We ran r2SCAN + Landauer transport on the Al-doped Σ5 (001) twist grain boundary of fcc Ir (on Ir sites, solute coverage 1.35 atoms/nm²) (remark: this method missed its lab check on pure metals' clean boundaries; may not be converged) and found that its impurity-induced excess boundary resistance (resistance × area) is 0.046 fΩ m², its resistance–area product (RA) is 0.650 fΩ m², its average reflection probability R is 56.9 % and its area-normalized Landauer conductance is 0.8745 ×10¹⁵ S/m². We ran r2SCAN + Landauer transport on an C atom in an interstitial site of the asymmetric 70° (10 -6 -4 1)/(8 -6 -2 -9) GB in hcp Ru (MLIP stability rank 29/94 (rank 1 most stable), solute coverage 0.99 atoms/nm²) (remark: this method missed its lab check on pure metals' clean boundaries) and found that its impurity-induced excess boundary resistance (resistance × area) is 0.095 fΩ m², its resistance–area product (RA) is 0.854 fΩ m², its electron reflection coefficient R (mean), (10 -6 -4 1) side incidence is 54.7 %, its electron reflection coefficient R (mean), (8 -6 -2 -9) side incidence is 60.1 % and its area-normalized Landauer conductance is 0.6720 ×10¹⁵ S/m². When O in the Σ11 (332) symmetric grain boundary with a [1-10] tilt axis in bcc Mo (solute in interstitial positions, 4.3 per nm² of boundary area) is calculated with r2SCAN + Landauer transport (remark: this method missed its lab check on pure metals' clean boundaries; may not be converged), the impurity-induced excess boundary resistance (resistance × area) is 0.401 fΩ m², the resistance–area product (RA) is 1.32 fΩ m², the average reflection probability R is 61.3 % and the area-normalized Landauer conductance is 0.4659 ×10¹⁵ S/m². When the H-decorated Σ3(111)/[1-10] coherent twin GB in fcc-Cu (solute in interstitial positions, 1.51 per nm² of boundary area) is calculated with LAK + Landauer transport (remark: the same calculation in r2SCAN missed its lab check on pure metals' clean boundaries; the solute hardly binds there; the solute's site lies off the boundary plane; may not be converged), the impurity-induced excess boundary resistance (resistance × area) is 0.0304 fΩ m², the resistance–area product (RA) is 0.0561 fΩ m², the average reflection probability R is 5.89 % and the area-normalized Landauer conductance is 1.050 ×10¹⁵ S/m².